Calculated properties

According to SevenNet-l3i5 (machine-learned potential), Pb2TaRuO6 [R-3] has a volume of 13.2 Å³/atom.
According to SG4, the (100) Al5Ni2Ti surface [#139] (7.8 Å film) has a density of states within about 0.2 eV of the Fermi level of 0.543 states/eV per atom.
According to PBEsol, a Br-for-F substitution (BrF) (6-fold site) in Na2CsF3 [#71] (1 in 15) has a calculated widest gap near the Fermi level of 4.970 eV and a calculated gap between filled and empty levels of 4.970 eV.
At the HSE06 level, the (11-20) CoFe2Mn2 surface [#160] (4.8 Å film) shows a magnetic moment of 2.72 μB/atom.
According to HISS+SOC, the (010) CuGe2As3 surface [#44] (17.7 Å film) has a calculated band gap of 0.00 eV.
According to r²SCAN, a Ru-for-Rh substitution (RuRh) (11-fold site) in Rh6SrSb3As [#187] (1 in 18) has a lattice constant a of 7.512 Å, a lattice constant c of 3.989 Å, a mean distance from the doped site to its 11 nearest neighbours of 2.866 Å and a change in volume per atom of -0.085 %.
According to PBEsol, an As-for-Se substitution (AsSe) (next to 1 Cu and 1 Nb) in NbCu2KSe4 [#6] (1 in 16) (remark: doubtful) has a substitution energy of 1.94 eV.
At the TM level, AgRhMg6 [#139] shows a density of states within about 0.2 eV of the Fermi level of 0.346 states/eV per atom.
At the r²SCAN+D4 level, a freestanding sheet of Bi2Sb2S3Te3 [#10] (1 layer) shows a cleavage energy of 0.24 J/m2.
At the PET-OMat-S (machine-learned potential) level, an Ag-for-Pd substitution (AgPd) (site 4 of 4) in In2Pd9Y [#123] (1 in 18) shows a substitution energy of 0.24 eV.
According to PBEsol, MnAu2Ag6 [C2/m] has a formation energy of 0.02 eV/atom.
According to r²SCAN+D3(BJ), a freestanding sheet of chromium silicon telluride [#148] (2 layers) has an electron affinity of 4.54 eV.